First-principles data

Compound  Space group  System  Functional  Remark  Result
SiC  No. 216  coherent twin interface on the (111) plane, rotational twin, 3% compressive strain normal to the plane, including the work against the corresponding constant stress  LDA on r2SCAN geometries  not checked against measurements  fault energy per unit area -2.0 mJ/m²
SiH(CH3)3* → SiH(CH3)2* + CH3* on Ru(0001)  -  -  RPBE//rev-vdW-DF2  it probably has a faster way to split; the reactant is unbound in this method, so this means little  reaction barrier measured from the adsorbed reactant 1.54 eV
zinc-blende GaSb  F-43m  Zn on Ga's site, charge -1, no free-carrier scattering  PBEsol (partly with r2SCAN force constants) + T-matrix and Boltzmann transport  the same calculation in r2SCAN missed its lab check on dopants that give free carriers; the defect's scattering is probably a little low; the host's gap nearly or wholly closes in this functional  critical defect density n_c for a 10% loss of lattice thermal conductivity (LTC) at 300 K 1.1e+20 per cm³
gaseous CH2Cl  -  name: chloromethyl radical  ωB97X-D3(BJ)  -  Hirshfeld charge on C -0.10 e; Hirshfeld charge per H atom 0.06 e; Hirshfeld charge on Cl -0.02 e; Hirshfeld atomic spin population of carbon 0.72; Hirshfeld spin population on each H atom 0.04; Hirshfeld atomic spin population of chlorine 0.19
gas-phase reaction GeCl3(acac) → GeCl2(acac) + Cl  -  acac: acetylacetonato  r2SCAN-D4//PBE0-D3(BJ)  -  bond dissociation energy at 298 K (as an enthalpy) 327.3 kJ mol⁻¹
amorphous InZnO_x (In/Zn = 1/3)  -  Zn atom (bonded to 4 O; to 5 O without the defect; 2.67 Å from the defect) at an O vacancy (charge +2; the missing O was bonded to 1 In and 3 Zn; nearest metals Zn at 1.9 Å, In at 2.6 Å, Zn at 2.7 Å, Zn at 2.7 Å and Zn at 3.1 Å)  LAK on r2SCAN geometries  such values missed their lab check; a learned potential made the glass  ⁶⁷Zn quadrupole coupling constant (C_Q) 30.3 MHz
aqueous cleavage of the Hf-N bond of Hf(NH2)3-NHHf(NH2)3 (a cluster model of a nitrogen-rich nitride of Hf) by H3PO4  -  1 M etchant, 3 more waters treated explicitly, bond from the metal to the incoming group forms first  LC-ωPBE-D3(BJ)/SMD//B3LYP-D4  this method missed its lab check; includes the metal's uptake of water; the metal may hold too few waters; forms with a further bridge, which can be much lower, were left out  Gibbs free energy of the reactant complex relative to the separated reactants at 25 °C -474.2 kJ mol⁻¹; first transition-state free energy referenced to the reactants at infinite separation (hafnium–oxygen bond formation, 25 °C) -469.4 kJ mol⁻¹; relative Gibbs energy of intermediate 1 (bond intact, new group other than H2O on the metal center, 25 °C, separated reactants = 0) -592.5 kJ mol⁻¹; relative Gibbs energy of TS2 (hydrogen transfer, 25 °C, separated reactants as zero) -550.6 kJ mol⁻¹; second-intermediate free energy referenced to the free reactants (bond not yet broken, entering group other than water bonded to the metal, 25 °C) -590.3 kJ mol⁻¹; ΔG(TS3, Hf–O formation) vs. separated reactants at 25 °C -572.8 kJ mol⁻¹
the gas-phase dissociation HfF2(NMe2)2 → HfF(NMe2)2 + F  -  -  r2SCAN-D4//ωB97X-D3(BJ)  not checked against measurements  bond dissociation energy at 0 K 6.91 eV
zirconium silicide Zr2Si  No. 140  -  DFT-r2SCAN  not checked against measurements  specific Sharvin conductance, (001) plane 0.525 ×10¹⁵ S/m²; specific Sharvin conductance, (100) plane 0.295 ×10¹⁵ S/m²; specific Sharvin conductance, (110) plane 0.291 ×10¹⁵ S/m²; specific Sharvin conductance, (101) plane 0.460 ×10¹⁵ S/m²; specific Sharvin conductance, (111) plane 0.423 ×10¹⁵ S/m²; orientation-averaged ballistic conductance per unit area 0.389 ×10¹⁵ S/m²
interstitial H near the Si(110)/SiO2 interface  -  7.5 Å into the Si from interface 2, bonded to 2 Si at charge +1, bonded to 1 Si at charge -1  DFT-r2SCAN  one site in one model; a metastable level in HSE06; the same calculation in HSE06 missed its lab check  +1/0 trap level above the silicon valence band edge 0.65 eV; 0/-1 trap level above the silicon valence band edge 0.47 eV
C2 adsorbed on W(110)  -  -  rev-vdW-DF2  -  d_min(C–W), adsorbate C to surface W 2.06 Å; internal C-C bond length of the adsorbate 1.36 Å
hydroxylated α-cristobalite SiO2(101) (single silanols, 4.9 OH/nm²)  -  C atom (in C6H19HfInN3O2; bonded to 3 H and N; 4.9 Å above the adsorbate-free surface's top heavy atom; one of 5 alike) of the adsorbed product of the step In-O-H* + Hf(NMe2)4 → In-O-Hf(NMe2)3* + HNMe2 (earlier: InMe3 binds at O-H and loses Me as CH4, then H2O replaces the grafted group's Me with OH, releasing CH4 (twice)), θ = 0.61 nm⁻²  HSE06 ΔSCF on r2SCAN+rVV10 geometries  not checked against measurements; the product may have lower forms  C 1s binding energy minus that of C bonded to 3 H and one N in Hf(NMe2)4 gas 0.86 eV
NaCl-type HfC  -  r2SCAN-optimized geometry  DFT-HSE06  -  ⟨v_F⟩ 8.95 ×10⁵ m/s
gas-phase ion-pair formation e⁻ + Co(iPr-amd) → Co⁻ + iPr-amd⁺ (rearranged) + e⁻  -  iPr-amd: N,N'-diisopropylacetamidinato  B2GP-PLYP-D3(BJ)//ωB97X-D3(BJ)  not checked against measurements; spin-contaminated; an electronic state is unsure  thermochemical threshold at 0 K 7.18 eV
Ti(0001) under 3% of biaxial compression  -  -  DFT-PBEsol  the program warned about an electronic state; the clean slab's structure differs between functionals  ε_d (surface-layer Ti, E_F = 0) 1.12 eV
the gas-phase dissociation SeOF3⁻ → SeF3⁻ + O  -  -  ωB97M-V//ωB97X-D3(BJ)  not checked against measurements  dissociation energy D_0 4.53 eV